Task: estimate the DD-PBE0 on HSE06 geometries result for Fe on Ga's site next to Mg on Ga's site in wurtzite GaN (P63mc) (charge 0, spin 2, about Cs symmetry).
Answer: total iron spin population 3.61 electrons, total gallium spin population 0.13 electrons, total magnesium spin population 0.00 electrons and total nitrogen spin population 0.26 electrons